DFT results

MgAu9 in P2/m, (001) surface by DFT-r2SCAN -> specific surface energy 0.84 J/m²
tetragonal AuPtThGe2 (2 1 1) in I4mm by r2SCAN+rVV10 -> specific surface energy 1.28 J/m²
cubic AgIrLa2 (1 1 1) in Fm-3m by DFT-PBE -> specific surface energy 0.74 J/m²
BiCuTe2 in P63mc, (21-30) surface by r2SCAN+rVV10 -> specific surface energy 0.44 J/m²